a-SiO2 (4.1 OH/nm²), reaction C2F3O2* + H* → CF3COOH at a full inhibitor layer of CF3COOH (bound by CF3COOH + OH* → C2O2F3* + H2O; 3.4 per nm²), 1.45 nm² periodic slab model by transition-state theory on rev-vdW-DF2//r2SCAN+rVV10 (remark: r2SCAN+rVV10 missed its lab check on layers' densities and losses; one patch of a glass that a learned potential made; the adsorbed product is no minimum; the slab has a lower form) → Arrhenius activation energy of desorption of the gaseous product (250 °C) 0.50 eV, log10 of the rate constant of desorption of the gaseous product in s⁻¹ (250 °C) 12.4